| Crystal | Space group | Functional | Absorption cross section per particle volume (C_abs/V) for a small sphere immersed in water, 400 to 700 nm [μm²/μm³] | Absorption cross section per particle volume (C_abs/V) for a small sphere immersed in water, 700 to 1350 nm [μm²/μm³] |
|---|---|---|---|---|
| LaAlSn intermetallic | P-6m2, no. 187 | r2SCAN meta-GGA | 16 | 5.0 |
| calcium silver silicide Ca6Ag5Si | Cmmm, no. 65 | r2SCAN meta-GGA | 42 | 5.1 |
| Zr2IrGa2 intermetallic | P4/mbm, no. 127 | r2SCAN meta-GGA | 12 | 5.0 |
| lithium gold antimonide LiAuSb | F-43m, no. 216 | r2SCAN meta-GGA | 34 | 5.0 |
| Hf5Si3N | P6_3/mcm, no. 193 | r2SCAN meta-GGA | 11 | 5.6 |
| MgCu4Bi intermetallic | F-43m, no. 216 | r2SCAN meta-GGA | 14 | 3.4 |
| La2NiGa intermetallic | P2_1/m, no. 11 | r2SCAN meta-GGA | 16 | 5.7 |
| SrCaMg intermetallic | I4mm, no. 107 | r2SCAN meta-GGA | 54 | 6.1 |
| Ca2MgPt3Ga4 intermetallic | P-4m2, no. 115 | r2SCAN meta-GGA | 30 | 4.2 |
| inverse perovskite Yb3SnO | - | r2SCAN meta-GGA | 15 | 5.9 |
| manganese iron silicide Mn2FeSi | Pmmm, no. 47 | r2SCAN meta-GGA | 13 | 3.8 |
| ordered SrAg2Sb0.5As1.5 | P-4m2, no. 115 | r2SCAN meta-GGA | 16 | 10 |
| scandium niobium ruthenium boride Sc2NbRu5B2 | P4/mbm, no. 127 | r2SCAN meta-GGA | 7.9 | 6.2 |
| YCu2Ga3 intermetallic | P6/mmm, no. 191 | r2SCAN meta-GGA | 12 | 4.0 |
| Ti2Ni3Pd3 intermetallic | Pmmm, no. 47 | r2SCAN meta-GGA | 7.4 | 1.6 |
| Cu4AuGa2 intermetallic | Immm, no. 71 | r2SCAN meta-GGA | 19 | 2.7 |
| La4GeBi2Se | P2/m, no. 10 | r2SCAN+rVV10 | 12 | 6.7 |
| niobium vanadium nitride NbV4N2 | C2/m, no. 12 | r2SCAN meta-GGA | 11 | 4.1 |
| LaCuAgSn2 | I-4m2 | r2SCAN meta-GGA | 16 | 6.5 |
| HfPtZn11 intermetallic | C2/m, no. 12 | r2SCAN meta-GGA | 13 | 4.3 |
| strontium palladium arsenide Sr3Pd4As4 | Pmmm, no. 47 | r2SCAN meta-GGA | 19 | 11 |
| Y3CuAg2 intermetallic | P4/mmm, no. 123 | r2SCAN meta-GGA | 33 | 7.0 |
| WIr5Ga4 intermetallic | P4/mmm, no. 123 | r2SCAN meta-GGA | 15 | 5.2 |
| hexagonal Ge2Sb2Te5 | P-3m1 | r2SCAN+rVV10 | 7.6 | 1.9 |
| Y3Mg3Ir2Zn intermetallic | P-62m, no. 189 | r2SCAN meta-GGA | 16 | 5.2 |
| Hf3Rh2CuAl3 intermetallic | P-62m, no. 189 | r2SCAN meta-GGA | 13 | 3.5 |
| La2PdAg3Sn4 intermetallic | P-4m2, no. 115 | r2SCAN meta-GGA | 19 | 6.6 |
| Pd4CuAl intermetallic | Cmmm, no. 65 | r2SCAN meta-GGA | 21 | 4.8 |
| HfTiCuAu intermetallic | P4mm, no. 99 | r2SCAN meta-GGA | 12 | 4.1 |
| Cr2FeIr intermetallic | Immm, no. 71 | r2SCAN meta-GGA | 9.2 | 3.5 |
| ThCr2Si2-type SrCo2Si2 | - | r2SCAN meta-GGA | 17 | 8.0 |
| CuZn2Ga6 intermetallic | R3, no. 146 | r2SCAN meta-GGA | 4.7 | 1.1 |